Calculated properties

Zn7S4Se3 (R3m), R3m order with 43% unlike pairs | DFT (PBE) (remark: doubtful: it includes the strain energy of another functional's geometry) | energy relative to the R3m ordering with 14% unlike pairs -0.189 meV atom⁻¹